HSE run on hexagonal La2O3 (No. 164), H interstitial paired with a substitutional Hf impurity at the La site, charge -1, spin 1/2, about Cs symmetry, nucleus: La with 7 O at 2.34 to 2.76 Å, 3.75 Å from the atom with the most spin (remark: hardly checked against measurements for such a metal; a lower, rearranged state exists; the cell is far too small for this state; the orbital term is left out, and may be large; the isotropic part lacks core polarization) finished: eigenvalue of the ¹³⁹La hyperfine interaction tensor with the smallest absolute value = 10.2 MHz, middle eigenvalue of the ¹³⁹La hyperfine interaction tensor (ordered by absolute value) = 14.5 MHz, largest-magnitude principal value of the ¹³⁹La hyperfine tensor = 28.5 MHz